Calculated properties

AlClI2* dissociation to AlI2* + Cl* on the Al/Co termination of CoAl(110), Cl-precovered at 6.6 nm⁻², 0.91 nm² cell; r2SCAN+rVV10//rev-vdW-DF2 (remark: the same calculation in rev-vdW-DF2 missed its lab check on clean surfaces' barriers; the energy of spin polarization is rev-vdW-DF2's; the program warned about an electronic state; the layer rearranges into a higher form than its reference, and a lower one may exist; any barrier to entering the layer is left out; no saddle was found on the path; the slab's lower magnetic state isn't used); apparent barrier along the proposed path, referenced to the gas-phase reactant -0.41 eV